Computed values

CNH₂/Ru(101̄5) adsorption system / rev-vdW-DF2 / net Bader charge on the adsorbate: -0.49 e / work function change on adsorption (one adsorbate per 1.35 nm²): -0.33 eV / highest harmonic wavenumber of the adsorbate: 3390 cm-1
H₂S on clean TiN(100), molecularly adsorbed at 0.86 per nm² / r²SCAN+rVV10 (remark: the program warned about an electronic state) / net Bader charge on the adsorbate: 0.00 e / work function change on adsorption: -0.23 eV
BI3 adsorbed on bare Cu(111), coverage 1.14 per nm², intact / r²SCAN+rVV10 (remark: at best metastable, as a reacted form is lower in r2SCAN+rVV10) / net Bader charge on the adsorbate: -0.50 e / work function change on adsorption: -0.72 eV
Al(CH3CH(CH2)CH3)I adsorbed on Al-terminated θ-CuAl2(001) / rev-vdW-DF2 / net Bader charge on the adsorbate: 0.07 e / work function change on adsorption (one adsorbate per 1.46 nm²): 0.10 eV / highest harmonic wavenumber of the adsorbate: 3001 cm-1
AlMe3 adsorbed on bare tetragonal SrTiO3(001), SrO-ended, coverage 0.83 per nm², intact / r²SCAN+rVV10 (remark: the real surface's reconstruction is left out) / net Bader charge on the adsorbate: -0.03 e / vacuum level shift on adsorption: 0.93 eV
H2O adsorbed on bare amorphous HfO2, coverage 0.84 per nm², intact / r²SCAN+rVV10 (remark: one small patch, and a learned potential made the glass; at best metastable, as a reacted form is lower in r2SCAN+rVV10) / net Bader charge on the adsorbate: 0.00 e / vacuum level shift on adsorption: -0.09 eV
B2H6 adsorbed on bare MgO(100), coverage 0.71 per nm², intact / r²SCAN+rVV10 (remark: at best metastable, as a reacted form is lower in r2SCAN+rVV10) / net Bader charge on the adsorbate: -0.05 e / vacuum level shift on adsorption: -0.04 eV
CHCO adsorbed on Ir(111) / rev-vdW-DF2 / net Bader charge on the adsorbate: -0.32 e / work function change on adsorption (one adsorbate per 1.03 nm²): 0.18 eV / highest harmonic wavenumber of the adsorbate: 2985 cm-1
H2O adsorbed on bare InAs(110), coverage 0.64 per nm², intact / r²SCAN+rVV10 / net Bader charge on the adsorbate: -0.01 e / vacuum level shift on adsorption: -0.05 eV
Al(CH3)F adsorbed on Al/Ir-terminated IrAl(110) / rev-vdW-DF2 / net Bader charge on the adsorbate: 0.50 e / work function change on adsorption (one adsorbate per 1.02 nm²): -0.09 eV / highest harmonic wavenumber of the adsorbate: 3014 cm-1
CHC* on N-precovered Rh(111), 4.0 N nm⁻², A = 1.01 nm² / rev-vdW-DF2 / net Bader charge on the adsorbate: -0.39 e / work function change on adsorption: -0.26 eV / highest harmonic wavenumber of the adsorbate: 3148 cm-1
CH₃C(CH)CH₂/Mo(110) adsorption system / rev-vdW-DF2 / net Bader charge on the adsorbate: -1.06 e / work function change on adsorption (one adsorbate per 1.12 nm²): -0.49 eV / highest harmonic wavenumber of the adsorbate: 3012 cm-1
Al(acac)I adsorbed on Al/Co-terminated CoAl(110), acac: acetylacetonate / rev-vdW-DF2 (remark: a pose with a barely broken bond is lower; some starts fell apart, so it may be short-lived) / net Bader charge on the adsorbate: 0.59 e / work function change on adsorption (one adsorbate per 0.91 nm²): -1.12 eV / highest harmonic wavenumber of the adsorbate: 3119 cm-1
phenol adsorbed on bare cubic TaN(100), distorted, molecularly adsorbed at 0.65 per nm² / r²SCAN+rVV10 (remark: the thin slab distorts; the surface is metastable, as it has a lower form) / net Bader charge on the adsorbate: -0.99 e / work function change on adsorption: -0.11 eV
atomic O adsorbed on Al-terminated Al3Ti(110) / rev-vdW-DF2 / net Bader charge on the adsorbate: -1.65 e / work function change on adsorption (one adsorbate per 1.4 nm²): -0.03 eV / highest harmonic wavenumber of the adsorbate: 586 cm-1
AlMe3 adsorbed on bare monoclinic WO3(001), molecularly adsorbed at 0.92 per nm² / r²SCAN+rVV10 (remark: the gap nearly closes, so it's sensitive to the cell and method; at best metastable, as a reacted form is lower in r2SCAN+rVV10) / net Bader charge on the adsorbate: 0.18 e / vacuum level shift on adsorption: 0.22 eV
CoCp2 adsorbed on bare Si(100), with buckled dimers (p(2×2)), molecularly adsorbed at 0.85 per nm² / r²SCAN+rVV10 (remark: partly dissociated, with a bond stretched by over 18%) / net Bader charge on the adsorbate: -0.64 e / vacuum level shift on adsorption: -0.96 eV / magnitude of the adsorbate's Hirshfeld spin moment: 1.01 μB
MoO₂(HCl)N on β-Mo₂N(001) with both Mo and N atoms in the terminating layer / rev-vdW-DF2 (remark: some starts fell apart, so it may be short-lived) / net Bader charge on the adsorbate: -1.49 e / work function change on adsorption (one adsorbate per 1.08 nm²): -0.11 eV / highest harmonic wavenumber of the adsorbate: 2798 cm-1
Ru(acac)3/Co(0001) (bare surface), molecularly adsorbed at 0.68 per nm² / r²SCAN+rVV10 / net Bader charge on the adsorbate: -1.44 e / work function change on adsorption: -1.69 eV / magnitude of the adsorbate's Hirshfeld spin moment: 0.07 μB
adsorbed SiF₃ on Si-terminated Mo₅Si₃(110) / rev-vdW-DF2 / net Bader charge on the adsorbate: -0.40 e / work function change on adsorption (one adsorbate per 1.01 nm²): 0.56 eV / highest harmonic wavenumber of the adsorbate: 856 cm-1
CH₂CHC adsorbed on Si-terminated PtSi(011) (axes b < a < c) / rev-vdW-DF2 / net Bader charge on the adsorbate: -1.36 e / work function change on adsorption (one adsorbate per 1.58 nm²): -0.32 eV / highest harmonic wavenumber of the adsorbate: 3009 cm-1
AlCl₃ on Ge(100)-(2×1) where every dimer carries one OH on one atom and one H on the other, the OH always on the same side of the row, molecularly adsorbed at 0.78 per nm² / r²SCAN+rVV10 / net Bader charge on the adsorbate: 0.00 e / vacuum level shift on adsorption: 0.80 eV
cyclo-[CCHCHCHCHCH] on Al-terminated RuAl(100) / rev-vdW-DF2 / net Bader charge on the adsorbate: -0.85 e / work function change on adsorption (one adsorbate per 1.07 nm²): 0.36 eV / highest harmonic wavenumber of the adsorbate: 3091 cm-1
AlCl₃ on the bare surface of amorphous Al₂O₃, molecularly adsorbed at 0.90 per nm² / r²SCAN+rVV10 (remark: partly dissociated, with a bond stretched by over 18%; one small patch, and a learned potential made the glass; a bond of the surface opens) / net Bader charge on the adsorbate: 0.02 e / vacuum level shift on adsorption: 0.24 eV